{"formula": "Sc5Si3", "sg": "P63/mcm", "case": "substitutional Y on the Sc site (15-fold site), 1 in 30", "xc": "HSE", "density of states within about 0.4 eV of the Fermi energy [states/eV per atom]": 0.433}
{"formula": "Cr3C2", "sg": "Cmcm", "case": "substitutional vanadium on the Cr site (site 1 of 2), 1 in 18", "xc": "HSE03+SOC", "density of states within about 0.4 eV of the Fermi energy [states/eV per atom]": 0.550}
{"formula": "Mg5Zn2In", "sg": "Fmmm", "case": "substitutional Au on the In site, 1 in 4", "xc": "r²SCAN+SOC", "density of states within about 0.4 eV of the Fermi energy [states/eV per atom]": 0.334}
{"formula": "WMo11", "sg": "Immm", "case": "neutral Mo vacancy defect (site 5 of 5), 24-atom cell", "xc": "r²SCAN", "density of states within about 0.4 eV of the Fermi energy [states/eV per atom]": 0.638}